Al3Ti (I4/mmm, no. 139), Cr at the Al position, lowest-energy inequivalent site | RPBE on r²SCAN geometries | magnetic moment on the Cr atom 2.67 Bohr magnetons
ZrSi2 (Cmcm), Cr migration by the vacancy mechanism, on Zr's site, paired with a vacancy of Zr, axes c < a < b | PBEsol on r²SCAN geometries | Cr magnetic moment at the saddle point 1.13 Bohr magnetons